Calculated properties

DFT-LDA predicts that Co2NiAgAl4 (Cmmm) has a calculated bandgap energy of 0.00 eV.
DFT-LDA gives K₂LiAgSe₂ (P-4m2) a calculated bandgap energy of 1.09 eV.
PBEsol+DMFT gives Ir₂CoZn (100) (I-4m2) (film thickness 7.4 Å) a calculated bandgap energy of 0.00 eV.
HISS predicts that Mn₂Co₈AlIn₅ (P2/m) has a calculated bandgap energy of 0.00 eV.